With DFT-PBEsol, we obtain for Au1 C2 Si1 Ta4 (No. 187) a V/N of 14.0 Å³ per atom.
Calculations on Al8 Nb1 Ti3 (No. 8) with MACE-MPA-0 (machine-learned potential) yield a V/N of 15.8 Å³ per atom.
With DFT-r2SCAN, we obtain for As1 Ca1 F1 Ru1 (No. 129) a V/N of 16.6 Å³ per atom.
Calculations on FeSi-type CrGe with DFT-PBEsol yield a V/N of 13.0 Å³ per atom.
Calculations on Sc2 Ti1 Zn6 (No. 191) with PET-OMat-S (machine-learned potential) yield a V/N of 16.8 Å³ per atom.
With DFT-PBEsol, we obtain for V2MoB4 (Immm) a V/N of 8.7 Å³ per atom.
With DFT-r2SCAN, we obtain for Cr1 O4 Ru1 (No. 65) a V/N of 10.1 Å³ per atom.
Calculations on As2 Se1 Te2 (No. 166) with PET-MAD-S 1.6+D3(BJ) (machine-learned potential) yield a V/N of 26.6 Å³ per atom.